DFT results

Calculations on a (100)-oriented surface of AlCu2LaMg in I-4m2 (8.3 Å film) with DFT-LDA (remark: doubtful: it includes the strain energy of another functional's geometry) yield a surface energy of 1.2 J/m².
Calculations on a (010)-oriented surface of lead hafnium oxide in P2_1/m (8.6 Å film) with DFT (r2SCAN) yield a surface energy of 0.9 J/m².
Calculations on the (100) surface of Na2CN2 in C2/m (14.2 Å film) with DFT-LDA (remark: doubtful: it includes the strain energy of another functional's geometry) yield a surface energy of 0.7 J/m².
With r2SCAN+rVV10, we obtain for a (110)-oriented surface of ZnNiHfMg in F-43m (6.7 Å film) a surface energy of 1.8 J/m².
With HISS, we obtain for the (100) surface of Zn7Al in I4/mmm (5.8 Å film) (remark: doubtful: it includes the strain energy of another functional's geometry) a surface energy of 1.0 J/m².
Calculations on a (001)-oriented surface of RuTa2 in I4/mmm (19.3 Å film) with vdW-DF2 (remark: doubtful: it includes the strain energy of another functional's geometry) yield a surface energy of 3.0 J/m².
Calculations on a (010)-oriented surface of Sr5N2S2 in C2/m (7.3 Å film) with DFT (PBEsol) yield a surface energy of 0.7 J/m².
Calculations on a (11-20)-oriented surface of GaCuZr in P-6m2 (6.2 Å film) with MACE-MPA-0 (machine-learned potential) yield a surface energy of 1.6 J/m².
With DFT (r2SCAN), we obtain for a (110)-oriented surface of AlZnCa4 in P4/mmm (5.2 Å film) a surface energy of 0.6 J/m².
Calculations on a (11-20)-oriented surface of HfBaP2 in R-3m (9.7 Å film) with DFT (r2SCAN) yield a surface energy of 0.9 J/m².
Calculations on the (010) surface of WMo in Amm2 (6.7 Å film) with DFT (r2SCAN) yield a surface energy of 3.4 J/m².
Calculations on a (11-20)-oriented surface of Cu2YCaGe2 in P-3m1 (4.2 Å film) with hybrid DFT (HSE06) (remark: doubtful: it includes the strain energy of another functional's geometry) yield a surface energy of 1.2 J/m².